Calculated properties

* amorphous In-Ga-Zn oxide (In:Ga:Zn = 2:1:1), O atom (bonded to 3 In; 3.89 Å from the defect) at interstitial H (charge +1; as a hydroxyl; nearest metals Ga at 2.4 Å, In at 2.7 Å, In at 2.8 Å, Ga at 2.9 Å and Zn at 3.0 Å): HSE06 on r2SCAN geometries (remark: such values missed their lab check; a learned potential made the glass) C_Q(¹⁷O) 5.15 MHz
* amorphous In-Ga oxide (In:Ga = 2:1), O atom (bonded to 3 In and 1 Ga; 2.63 Å from the defect) at interstitial H (charge +1; as a hydroxyl; nearest metals In at 2.4 Å, In at 2.6 Å, In at 2.7 Å, In at 2.7 Å and Ga at 2.9 Å): HSE06 on r2SCAN geometries (remark: such values missed their lab check; a learned potential made the glass) C_Q(¹⁷O) 1.50 MHz
* a-Ga-Zn-O (cation ratio Ga:Zn = 2:1), O atom (bonded to 2 Ga and 1 Zn at 1.81 to 2.04 Å), defect-free quenched configuration #2: DFT-r2SCAN (remark: such values missed their lab check; a learned potential made the glass) C_Q(¹⁷O) 4.02 MHz, quadrupolar asymmetry parameter η$_Q$ 0.58
* amorphous InGaZnO$_4$, O atom (bonded to 1 In, 1 Ga and 2 Zn at 1.93 to 2.28 Å), defect-free quenched configuration #1: r2SCAN with semicore states (remark: such values missed their lab check; a learned potential made the glass) C_Q(¹⁷O) -1.70 MHz
* a-InGaZnO (In:Ga:Zn = 1:1:2), O atom (bonded to 2 In and 2 Zn; 3.05 Å from the defect) (the lower in coupling of 2 such) at an O vacancy (charge 0; the missing O was bonded to 1 In, 1 Ga and 2 Zn; nearest metals In at 1.5 Å, Zn at 2.2 Å, Zn at 2.3 Å, Ga at 2.7 Å and Zn at 3.5 Å): DFT-r2SCAN (remark: such values missed their lab check; a learned potential made the glass) C_Q(¹⁷O) 1.52 MHz, quadrupolar asymmetry parameter η$_Q$ 0.23
* a-InGaZnO (In:Ga:Zn = 4:1:1), O atom (bonded to 3 In and 1 Zn at 1.86 to 2.36 Å), defect-free quenched configuration #2: DFT-r2SCAN (remark: such values missed their lab check; a learned potential made the glass) C_Q(¹⁷O) 1.41 MHz, quadrupolar asymmetry parameter η$_Q$ 0.72
* amorphous In-Ga-Zn oxide (In:Ga:Zn = 1:3:6), O atom (bonded to 1 Ga and 3 Zn at 1.89 to 2.13 Å), defect-free, quenched sample 2: DFT-r2SCAN (remark: such values missed their lab check; a learned potential made the glass) C_Q(¹⁷O) 2.20 MHz, quadrupolar asymmetry parameter η$_Q$ 0.40
* amorphous In-Ga-Zn oxide (In:Ga:Zn = 5:1:6), O atom (bonded to 1 In, 1 Ga and 2 Zn; 2.68 Å from the defect) at an O vacancy holding two H (charge 0; as two H on metals; the missing O was bonded to 1 In, 1 Ga and 1 Zn; nearest metals Zn at 1.9 Å, Ga at 1.9 Å, In at 2.3 Å, Zn at 3.4 Å and Zn at 3.5 Å): LAK on r2SCAN geometries (remark: such values missed their lab check; a learned potential made the glass) C_Q(¹⁷O) 2.77 MHz
* a-InGaZnO (In:Ga:Zn = 10:1:1), O atom (bonded to 3 In and 1 Zn; 3.91 Å from the defect) at an O vacancy (charge 0; the missing O was bonded to 3 In; nearest metals In at 2.0 Å, In at 2.1 Å, In at 2.3 Å, In at 2.9 Å and Zn at 3.2 Å): HSE06 on r2SCAN geometries (remark: such values missed their lab check; a learned potential made the glass; it may ionize in a larger cell) C_Q(¹⁷O) 2.36 MHz
* a-InGaZnO (In:Ga:Zn = 2:3:1), O atom (bonded to 2 In and 1 Ga; 2.83 Å from the defect) at an O vacancy holding one H (charge -1; as H on metal; the missing O was bonded to 1 In, 2 Ga and 1 Zn; nearest metals Zn at 1.5 Å, Ga at 1.8 Å, Ga at 2.1 Å, Zn at 2.6 Å and In at 3.6 Å): LAK on r2SCAN geometries (remark: such values missed their lab check; a learned potential made the glass; metals trap two of the electrons, and in HSE06 such forms are almost never as stable as charge +1) C_Q(¹⁷O) 5.31 MHz
* a-In-Zn-O (cation ratio In:Zn = 1:1), O atom (bonded to 3 In and 1 Zn at 2.05 to 2.42 Å), defect-free quenched configuration #3: DFT-r2SCAN (remark: such values missed their lab check; a learned potential made the glass) C_Q(¹⁷O) 3.96 MHz, quadrupolar asymmetry parameter η$_Q$ 0.38
* amorphous In-Ga-Zn oxide (In:Ga:Zn = 4:2:3), O atom (neighbours Zn at 1.99 Å (which has 5 O), In at 2.01 Å (4 O), In at 2.07 Å (5 O); 2.66 Å from the defect) at an O vacancy holding one H (charge +1; as H on metal; the missing O was bonded to 2 In and 1 Ga; nearest metals Ga at 1.6 Å, In at 2.1 Å, In at 2.9 Å, In at 3.1 Å and Ga at 3.2 Å): HSE06 on r2SCAN geometries (remark: such values missed their lab check; a learned potential made the glass; the sign means little, as η is near 1) C_Q(¹⁷O) 5.79 MHz, quadrupolar asymmetry parameter η$_Q$ 0.91
* amorphous In-Ga-Zn oxide (In:Ga:Zn = 3:1:1), O atom (bonded to 1 In and 2 Zn; 3.03 Å from the defect) at interstitial H (charge -1; as a hydroxyl; nearest metals In at 2.6 Å, In at 2.6 Å, In at 3.2 Å, Ga at 3.3 Å and Zn at 3.7 Å): DFT-r2SCAN (remark: such values missed their lab check; a learned potential made the glass; metals trap two of the electrons, and in HSE06 such forms are almost never as stable as charge +1) C_Q(¹⁷O) 4.70 MHz, quadrupolar asymmetry parameter η$_Q$ 0.78
* a-Ga-Zn-O (cation ratio Ga:Zn = 1:5), O atom (bonded to 4 Zn; 2.60 Å from the defect) at interstitial H (charge -1; as H on metal; nearest metals Ga at 1.6 Å, Zn at 2.0 Å, Zn at 2.8 Å, Zn at 2.9 Å and Zn at 3.1 Å): HSE06 on r2SCAN geometries (remark: such values missed their lab check; a learned potential made the glass; usually not the lowest form at this charge; includes a lasting rearrangement of the glass) C_Q(¹⁷O) 1.96 MHz
* amorphous In-Zn oxide (In:Zn = 1:2), O atom (bonded to 1 In and 3 Zn; 3.05 Å from the defect) at interstitial H (charge -1; as H on metal; nearest metals Zn at 1.6 Å, Zn at 1.8 Å, Zn at 2.3 Å, Zn at 3.1 Å and In at 3.3 Å): LAK on r2SCAN geometries (remark: such values missed their lab check; a learned potential made the glass; usually not the lowest form at this charge; includes a lasting rearrangement of the glass) C_Q(¹⁷O) 2.23 MHz
* a-In-Ga-O (cation ratio In:Ga = 1:1), O atom (bonded to 1 In and 2 Ga; 3.03 Å from the defect) at an O vacancy holding two H (charge +2; as one H on metal and a hydroxyl; the missing O was bonded to 1 In and 2 Ga; nearest metals Ga at 1.6 Å, In at 2.1 Å, Ga at 2.7 Å, Ga at 3.0 Å and In at 3.2 Å): DFT-r2SCAN (remark: such values missed their lab check; a learned potential made the glass; the sign means little, as η is near 1) C_Q(¹⁷O) 3.36 MHz, quadrupolar asymmetry parameter η$_Q$ 0.99
* amorphous Ga$_2$O$_3$, O atom (bonded to 3 Ga at 1.85 to 2.09 Å), defect-free quenched configuration #1: r2SCAN with semicore states (remark: such values missed their lab check; a learned potential made the glass) C_Q(¹⁷O) 5.04 MHz
* a-InGaZnO (In:Ga:Zn = 5:1:3), O atom (bonded to 3 In and 1 Zn; 3.47 Å from the defect) at an O vacancy holding two H (charge +2; as one H on metal and a hydroxyl; the missing O was bonded to 3 In and 1 Zn; nearest metals In at 2.1 Å, In at 2.1 Å, In at 2.6 Å, Zn at 2.7 Å and In at 3.6 Å): HSE06 on r2SCAN geometries (remark: such values missed their lab check; a learned potential made the glass; includes a lasting rearrangement of the glass) C_Q(¹⁷O) -2.71 MHz
* a-In-Ga-O (cation ratio In:Ga = 3:1), O atom (bonded to 3 In and 1 Ga at 1.92 to 2.41 Å), defect-free quenched configuration #4: DFT-r2SCAN (remark: such values missed their lab check; a learned potential made the glass) C_Q(¹⁷O) -4.01 MHz, quadrupolar asymmetry parameter η$_Q$ 0.58
* a-In-Zn-O (cation ratio In:Zn = 1:3), O atom (bonded to 1 In and 3 Zn; 3.47 Å from the defect) at an O vacancy (charge 0; the missing O was bonded to 1 In and 3 Zn; nearest metals Zn at 1.7 Å, Zn at 1.8 Å, In at 2.0 Å, Zn at 2.4 Å and In at 3.3 Å): DFT-r2SCAN (remark: such values missed their lab check; a learned potential made the glass) C_Q(¹⁷O) -1.56 MHz, quadrupolar asymmetry parameter η$_Q$ 0.22
* a-InGaZnO (In:Ga:Zn = 2:2:1), O atom (bonded to 2 Ga and 1 Zn at 1.84 to 1.95 Å), defect-free quenched configuration #8: HSE06 on r2SCAN geometries (remark: such values missed their lab check; a learned potential made the glass) C_Q(¹⁷O) 5.37 MHz
* a-InGaZnO (In:Ga:Zn = 3:2:1), O atom (bonded to 2 In and 1 Zn; 2.77 Å from the defect) at interstitial H (charge -1; as H on metal; nearest metals In at 1.7 Å, In at 2.0 Å, Ga at 2.6 Å, Ga at 2.7 Å and Ga at 3.5 Å): HSE06 on r2SCAN geometries (remark: such values missed their lab check; a learned potential made the glass; usually not the lowest form at this charge) C_Q(¹⁷O) 5.20 MHz
* a-InGaZnO (In:Ga:Zn = 3:1:2), O atom (bonded to 2 In and 1 Zn; to 3 In and 1 Zn without the defect; 2.60 Å from the defect) at an O vacancy holding one H (charge +1; as H on metal; the missing O was bonded to 2 In and 1 Ga; nearest metals Ga at 1.8 Å, In at 2.2 Å, In at 2.4 Å, Ga at 3.4 Å and Zn at 3.5 Å): LAK on r2SCAN geometries (remark: such values missed their lab check; a learned potential made the glass) C_Q(¹⁷O) 4.71 MHz
* a-In-Ga-O (cation ratio In:Ga = 1:5), O atom (bonded to 1 In and 2 Ga; 2.61 Å from the defect) at interstitial H (charge -1; as a hydroxyl; nearest metals Ga at 2.6 Å, Ga at 2.6 Å, In at 2.8 Å, Ga at 3.1 Å and Ga at 3.1 Å): DFT-r2SCAN (remark: such values missed their lab check; a learned potential made the glass; metals trap two of the electrons, and in HSE06 such forms are almost never as stable as charge +1) C_Q(¹⁷O) 5.73 MHz, quadrupolar asymmetry parameter η$_Q$ 0.78